Calculations on the asymmetric 33.6° grain boundary (-2 -13 5)/(-3 -3 2) (Σ33) in fcc Rh with r²SCAN yield an interface excess volume per area of 0.37 Å and a closest Rh-Rh approach of 2.35 Å.